Computed values

[PET-MAD-S 1.6+D3(BJ) (machine-learned potential)] ScZn3InO6 in R3m (remark: without LO-TO splitting): highest-frequency Γ mode without LO–TO splitting = 751 cm-1